First-principles data

Crystal; Space group; System; Method; Remark; Result
trigonal ordered Zn0.5Hg0.5S0.25Se0.75; P3m1; -; PBEsol; -; formation energy -0.4 eV/atom
trigonal VPt2SSe5; P3m1; ferromagnetic (10-10) sheets with alternating magnetization; HSE06; -; net magnetic moment 0.0 μB/atom
Sc2HfAs3; I4/mmm; -; HSE03; -; calculated band gap 0.0 eV
tetragonal MgAg2SiTe4; I-42m; [110] axis strained uniaxially by -1.5%; LDA; -; mean electron effective mass 0.09 m_e
Cr3Al4; I4/mmm; -2.4% biaxial strain in the (001) plane, other dimensions held; PBEsol+DMFT; -; "largest lasting moment of a d shell in the paramagnet 1.724 μB; largest instantaneous moment of a d shell 2.500 μB"
Rh2Pt4In7Sn; Pm; +0.8% uniaxial strain along [100]; PET-MAD-S 1.6 (machine-learned potential); -; volume 21 Å³/atom
monoclinic Ag5Se2Cl; C2/m; +2.4% (001) biaxial strain, out-of-plane dimension fixed; HSE06; -; mean electron effective mass 0.23 m_e
Y2In2Ge2N; I4/mmm; -; PBEsol; -; density of states within about 0.2 eV of the Fermi level 0.377 states/eV per atom
orthorhombic zirconium vanadium germanide (Zr2VGe6); C222; -; BLYP; -; formation energy -0.1 eV/atom
trigonal titanium cobalt palladium silicide (Ti2CoPd2Si4); P-3m1; [11-20] axis strained uniaxially by +1.6%; PET-OMAD-S (machine-learned potential); -; volume 15 Å³/atom
orthorhombic iron zinc oxide (FeZn3O4); Amm2; up-up-down spin configuration; r2SCAN-L; -; "density of states within about 0.4 eV of the Fermi level 0.202 states/eV per atom; spin polarisation near the Fermi level -27.85 %; largest spin moment on one atom 3.539 μB; energy relative to the parallel start -1.028 meV per Fe atom"
rhombohedral ScAl2SiNO; R-3m; -; r2SCAN; -; density of states within about 0.4 eV of the Fermi level 0.463 states/eV per atom
rhombohedral BaRa2Sc3Si3H3; R3; -; r2SCAN; -; calculated smallest direct gap 1.275 eV
cubic ordered BaTe0.75S0.25; Pm-3m; -; HSE06@PBE; -; calculated smallest direct gap 2.387 eV
Ti3ZrBi2P2; P3m1; -; r2SCAN; -; calculated band gap 0.0 eV
orthorhombic SiSeS; Pccm; -; LDA; doubtful: it includes the strain energy of another functional's geometry; formation energy -0.5 eV/atom